Computed values

| Crystal | Symmetry | Case | Functional | Remark | Volume [Å³/atom] |
|---|---|---|---|---|---|
| ordered Sn₀.₅Ge₀.₅O | Pmn2₁, orthorhombic | - | r²SCAN+rVV10 | - | 18 |
| MnCoPtNi | Pmmm, orthorhombic | biaxial ε_∥ = +4.5%, (001) plane | vdW-DF2 | - | 14 |
| ordered Ta₀.₅Nb₀.₅Sb | Imm2, orthorhombic | - | LDA | - | 20 |
| MnFeCo3Ni3 | R-3m | - | PBEsol | - | 11 |
| LaTiO₂S | P4/mmm, tetragonal | P = 8 GPa | SevenNet-l3i5 (machine-learned potential) | - | 14 |
| ordered W₀.₅Mo₀.₅Se₂ | P6̄m2, hexagonal | biaxial ε_∥ = -3.6%, (0001) plane | GFN1-xTB (tight binding) | doubtful: it relaxed to a cell whose proportions differ from the given one's by over 8% | 18 |
| InGa3P4 | P3m1 | - | MACE-MPA-0 (machine-learned potential) | - | 22 |
| ordered In₀.₅Ga₀.₅As₀.₅Sb₀.₅ | Pmm2, orthorhombic | - | PBEsol+D3(BJ) | - | 28 |